monoclinic AgHgVO4 [C2] | hybrid DFT (HSE06) | calculated least direct gap 3.23 eV | calculated band gap with spin-orbit coupling 2.76 eV